[r²SCAN ΔSCF on r²SCAN+rVV10 geometries] α-cristobalite SiO2(101) with 4.9 single silanols per nm², surface O atom (bonded to Si, and to Zr of the adsorbate; 0.3 Å below the adsorbate-free surface's top heavy atom) beside the adsorbed product of the step O-Zr(NMe2)3* + NH3 → O-Zr(NH2)(NMe2)2* + HNMe2 (earlier: Zr(NMe2)4 binds at O-H and loses NMe2 as HNMe2), coverage 0.61 per nm² (remark: its lab check passed, but had no case like this; the product may have lower forms): core-level O 1s binding energy (from the vacuum level of the adsorbate-free surface, calibrated to one measured line) = 536.28 eV, core-level O 1s binding-energy shift (relative to the substrate's own line) = -1.69 eV, initial-state part of the O 1s shift (relative to the substrate's own line) = -0.99 eV, final-state (screening) part of the O 1s shift (relative to the substrate's own line) = -0.70 eV